DFT results

DFT-r2SCAN predicts that Ca3Cr2O7Sr2 (space group Immm) has a density of 4.38 g/cm³, an energy above competing phases of 66 meV/atom and a cohesive energy of 5.40 eV/atom.
DFT-r2SCAN gives a (213)-oriented surface of GeHfRh2 (space group I4/mmm) a work function of 4.4 eV.
r²SCAN+rVV10 gives Ca2O5Sc2 (space group P-3m1) an energy of formation of -3.5 eV per atom.
DFT-r2SCAN predicts that Ge4InNaNi30Zn20 (space group C2/m) has a shear modulus of 57 GPa and a Young's modulus of 154 GPa.